r2SCAN+rVV10 predicts that BeP2O6 (C2/c) has a ρ of 1.99 g cm⁻³, a decomposition energy (negative if stable) of 44 meV per atom and a crystal binding energy relative to isolated atoms of 5.61 eV per atom.
DFT (r2SCAN) predicts that Ir2B (Fm-3m) has a cell volume per atom of 12.4 Å^3/atom.
hybrid DFT (HSE06) predicts that WK<sub>2</sub>O<sub>4</sub> (P-3m1) has a calculated electronic band gap of 6.19 eV.
r2SCAN+U+rVV10 gives MnMoO4 (I41/a) a ρ of 5.27 g cm⁻³ and a decomposition energy (negative if stable) of 37 meV per atom. In the lab, MnMoO4 (α, C2/m) shows a density of 4.05 g/cm³ (297 K, pycnometry).
DFT (r2SCAN) predicts that VMo3O6 (R3) has a maximum on-site magnetic moment of 1.36 μB, a saturation magnetisation μ_0M_s of 0.00 T, an abs(P(E<sub>F</sub>)) of 0.0 % and an energy of the lowest non-ferromagnetic order relative to the ferromagnetic state of -361 meV per magnetic atom.
vdW-DF-cx predicts that SmNaS<sub>2</sub> (P-3m1) has a ρ of 4.11 g cm⁻³ and a decomposition energy (negative if stable) of 62 meV per atom.
DFT (r2SCAN) predicts that Fe<sub>2</sub>BiAcO<sub>6</sub> (Cm) has a maximum on-site magnetic moment of 3.72 μB, a saturation magnetisation μ_0M_s of 0.00 T and an energy of the lowest non-ferromagnetic order relative to the ferromagnetic state of -298 meV per magnetic atom.
DFT (r2SCAN) predicts that Mn<sub>2</sub>YKO<sub>6</sub> (P4/mmm) has a cell volume per atom of 10.5 Å^3/atom.
r2SCAN+U predicts that CuCsO<sub>2</sub> (C2/c) (spin-paired calculation) has a ρ of 4.32 g cm⁻³.
r2SCAN+rVV10 gives Hf<sub>2</sub>CrMn<sub>2</sub>N<sub>5</sub> (R3m) a ρ of 9.01 g cm⁻³ and a crystal binding energy relative to isolated atoms of 6.05 eV per atom.
DFT (r2SCAN) predicts that CsAuO2 (Im-3m) has an optical dielectric constant calculated with r2SCAN of 4.01.
DFT (r2SCAN) gives KHS (P4/nmm) a ρ of 1.78 g cm⁻³, a decomposition energy (negative if stable) of 42 meV per atom and a crystal binding energy relative to isolated atoms of 2.92 eV per atom. Measurements on KHS (hexagonal, R-3m) find a density of 1.69 g/cm³ (298 K).
HSEsol gives CuCsTe (Cmcm) a cell volume per atom of 39.5 Å^3/atom.
r2SCAN+U predicts that FeF3 (R3) has a ρ of 3.82 g cm⁻³ and a decomposition energy (negative if stable) of 32 meV per atom. When FeF3 (R-3c) is measured, the density is 3.52 g/cm³ (293 K).
DFT (r2SCAN) gives BaNaH<sub>3</sub> (Pm-3m) a heat of formation of -0.47 eV per atom.
r2SCAN+rVV10 gives VF<sub>2</sub> (P312) a maximum on-site magnetic moment of 2.23 μB, a saturation magnetisation μ_0M_s of 0.31 T and an energy of the lowest non-ferromagnetic order relative to the ferromagnetic state of -249 meV per magnetic atom.
DFT (r2SCAN) predicts that NbFeMn<sub>2</sub>O<sub>6</sub> (R3) has a magnetization M of 0.50 μB/atom.
DFT-PBE gives MnNa<sub>2</sub>B<sub>2</sub>O<sub>5</sub> (Aea2) a magnetization M of 0.00 μB/atom.
DFT-PBE predicts that ZnLaSi (P6<sub>3</sub>/mmc) has a magnetization M of 0.00 μB/atom.
DFT (r2SCAN) gives Cr<sub>2</sub>YSi<sub>2</sub>C (P4/mmm) (spin-paired calculation) a K<sub>0</sub> of 182 GPa.
r2SCAN with independent particles and HSE06's gap, at long wavelengths gives scheelite-type W<sub>2</sub>LaNaO<sub>8</sub> (I-4) (gap: HSE06, wavelength: 589, thickness: 500) a static refractive index in the independent-particle approximation of 1.97 and a Δn(ω→0) in the IPA of 0.036. In the lab, W2LaNaO8 (I41/a) shows a refractive index of 1.95 (single crystal, approximate, 1% Nd-doped laser crystal).
r2SCAN+U+rVV10 gives MnNiY<sub>2</sub>O<sub>6</sub> (P2<sub>1</sub>/c) a cell volume per atom of 10.8 Å^3/atom.
r2SCAN+rVV10 gives Ba2LaBiO6 (C2/m) a magnetization M of 0.00 μB/atom.
HSEsol gives HfIBr2 (Amm2) a calculated E<sub>g</sub>^dir of 0.96 eV, a ρ of 5.40 g cm⁻³ and a decomposition energy (negative if stable) of 1 meV per atom.